crystal	space group	case	theory	result
SmTlS$_2$	R$\bar{3}$m, no. 166	-	PBEsol	DOS within ~0.4 eV of E$_F$ 1.873 states/eV per atom; spin polarization near E$_F$ 94.53 %; largest local magnetic moment (spin contribution) 5.251 μ_B
MgPb2Se3	P-3m1	(10-10) surface, 10.8 Å film	r2SCAN	calculated bandgap energy 0.9 eV